Simulation summary

bare Mo(110) versus amorphous SiO2 with 4.1 OH per nm², initial uptake of MoCl5 after the inhibitor imidazole (100 Pa; a full layer wherever it stays), precursor at 10 Pa by transition-state theory on r2SCAN+rVV10 (no better than guessing on published processes) (remark: this method missed its lab check on sticking probabilities; first steps on ideal surfaces, not a film's selectivity; one patch of a glass that a learned potential made; the slab has a lower form; this approach missed its lab check on selectivity; uptake on Mo(110) may be too high; uptake on SiO2 may be too low) => log10 of the Mo(110)/SiO<sub>2</sub> uptake rate ratio at 250 °C 1.0, log10 of the Mo(110)/SiO<sub>2</sub> uptake rate ratio at 400 °C 1.8, log10 of the Mo(110)/SiO<sub>2</sub> uptake rate ratio at 550 °C 2.2